DFT results

Compound & Space group & System & Theory & Remark & Result \\
\hline
Ta2N & P-3m1 & freestanding 0.44-nm-diameter nanowire oriented along the [10-10] direction, wire stoichiometry Ta4N2, 6 atoms in the 1D unit cell & r2SCAN meta-GGA & not checked against measurements; magnetic here, unlike the bulk, perhaps spuriously & excess energy over the bulk crystal (0 K) 2.367 eV/atom; excess energy per nominal surface area (0 K) 3.11 J/m² \\
Ti & P63/mmc & free-standing 1.11 nm thick (10-11) film, 10 atomic layers, both faces Ti-terminated and cut 0.37 Å above the next layer & RPBE on rescaled r²SCAN geometries & not checked against measurements & excess energy over the bulk crystal (0 K) 0.350 eV/atom; excess energy per nominal surface area (0 K) 1.77 J/m² \\
Ni & Fm-3m & free-standing 1.84 nm thick (110) film, 15 atomic layers & r²SCAN on rescaled PBEsol geometries & not checked against measurements & excess energy over the bulk crystal (0 K) 0.179 eV/atom; excess energy per nominal surface area (0 K) 2.52 J/m² \\
CoSi & P2_13 & self-supporting film (orientation (100), thickness 3.07 nm), 56-atomic-layer slab, Co/Si termination on both sides, each cut 1.32 Å above the adjacent Co/Si layer & RPBE on rescaled r²SCAN geometries & not checked against measurements & excess energy over the bulk crystal (0 K) 0.103 eV/atom; excess energy per nominal surface area (0 K) 2.33 J/m² \\
TaSi2 & P6_222 & self-supporting film (orientation (10-11), thickness 0.43 nm), 11 atomic layers, symmetric Si termination, as-cut d_12 = 0.67 Å to the subsurface Si layer & RPBE on rescaled r²SCAN geometries & not checked against measurements & excess energy over the bulk crystal (0 K, surplus atoms referred to diamond Si) 0.763 eV/atom; excess energy per nominal surface area (0 K, surplus atoms referred to diamond Si) 1.78 J/m² \\
Pd2Al3 & P-3m1 & freestanding 1.2-nm-diameter nanowire oriented along the [2-1-10] direction, wire stoichiometry Al18Pd12, 30 atoms in the 1D unit cell & PBEsol on rescaled r²SCAN geometries & not checked against measurements & excess energy over the bulk crystal (0 K) 0.629 eV/atom; excess energy per nominal surface area (0 K) 1.91 J/m² \\
HfN & Fm-3m & self-supporting film (orientation (110), thickness 1.12 nm), number of atomic layers N = 7 & RPBE on rescaled r²SCAN geometries & not checked against measurements & excess energy over the bulk crystal (0 K) 0.309 eV/atom; excess energy per nominal surface area (0 K) 2.36 J/m² \\
TaC & Fm-3m & self-supporting film (orientation (110), thickness 0.63 nm), number of atomic layers N = 4 & RPBE on rescaled r²SCAN geometries & not checked against measurements & excess energy over the bulk crystal (0 K) 0.670 eV/atom; excess energy per nominal surface area (0 K) 3.00 J/m² \\
Al2Sc & Fd-3m & freestanding 0.62-nm-diameter nanowire oriented along the [110] direction, wire stoichiometry Al6Sc3, 9 atoms in the 1D unit cell & r2SCAN meta-GGA & not checked against measurements; magnetic here, unlike the bulk, perhaps spuriously & excess energy over the bulk crystal (0 K) 1.216 eV/atom; excess energy per nominal surface area (0 K) 1.68 J/m² \\
Os2Al3 & I4/mmm & free-standing 0.67 nm thick (101) film, 11 atomic layers, both faces Al-terminated and cut 0.59 Å above the next Al layer & RPBE on rescaled r²SCAN geometries & not checked against measurements & excess energy over the bulk crystal (0 K, surplus atoms referred to Al metal) 0.408 eV/atom; excess energy per nominal surface area (0 K, surplus atoms referred to Al metal) 1.56 J/m² \\
ScAl & Pm-3m & self-supporting film (orientation (111), thickness 1.07 nm), 11-layer slab, Al-terminated on both sides & r2SCAN meta-GGA & not checked against measurements & excess energy over the bulk crystal (0 K, surplus atoms referred to Al metal) 0.353 eV/atom; excess energy per nominal surface area (0 K, surplus atoms referred to Al metal) 1.58 J/m² \\
Cu2Al3 & P-3m1 & self-supporting film (orientation (0001), thickness 2.99 nm), 30 atomic layers thick, Al surface and Cu subsurface layers on each side, 0.95 Å apart before relaxation & r2SCAN meta-GGA & not checked against measurements; magnetic here, unlike the bulk, perhaps spuriously & excess energy over the bulk crystal (0 K) 0.082 eV/atom; excess energy per nominal surface area (0 K) 1.35 J/m² \\
Ru2Al3 & I4/mmm & freestanding 1.21-nm-diameter nanowire oriented along the [110] direction, wire stoichiometry Al22Ru15, 37 atoms in the 1D unit cell & PBEsol on rescaled r²SCAN geometries & not checked against measurements & excess energy over the bulk crystal (0 K, surplus atoms referred to Ru metal) 0.685 eV/atom; excess energy per nominal surface area (0 K, surplus atoms referred to Ru metal) 2.46 J/m² \\
Al3Zr & I4/mmm & self-supporting film (orientation (001), thickness 2.8 nm), D0₂₃, 19 atomic layers, symmetric Al termination, cleaved 2.14 Å above the next Al–Zr plane & RPBE on rescaled r²SCAN geometries & not checked against measurements & excess energy over the bulk crystal (0 K, surplus atoms referred to Al metal) 0.095 eV/atom; excess energy per nominal surface area (0 K, surplus atoms referred to Al metal) 1.21 J/m² \\
Co & Fm-3m & self-supporting film (orientation (110), thickness 1.1 nm), number of atomic layers N = 9 & RPBE on rescaled PBEsol geometries & not checked against measurements & excess energy over the bulk crystal (0 K) 0.268 eV/atom; excess energy per nominal surface area (0 K) 2.17 J/m² \\
MoSi2 & I4/mmm & self-supporting film (orientation (110), thickness 2.27 nm), number of atomic layers N = 10 & PBEsol on rescaled r²SCAN geometries & not checked against measurements & excess energy over the bulk crystal (0 K) 0.180 eV/atom; excess energy per nominal surface area (0 K) 2.45 J/m² \\